DFT results

HCHO* → HCO* + H* on the Sc/Si-terminated ScSi(010) surface (lattice constants c < a < b) was studied in r²SCAN+rVV10//rev-vdW-DF2 (remark: the same calculation in rev-vdW-DF2 missed its lab check), where its activation barrier from the adsorbed reactant equals 1.03 eV and its energy of the transition state relative to the gas-phase reactant equals -1.27 eV.
Within RPBE//rev-vdW-DF2, the reaction Mo(CO)2* → Mo(CO)* + CO* on Mo(111) (remark: the saddle has no imaginary mode on a rigid slab) is found to have an activation barrier from the adsorbed reactant of 0.28 eV.